Simulation summary

VASP (PBE-TS) predicts that LAU-type GeO2 at 194 K and 1 bar (Kr alone) has a migration barrier through the crystal of 14.2 RT and a common logarithm of the Henry constant in mmol per gram per bar of 2.94.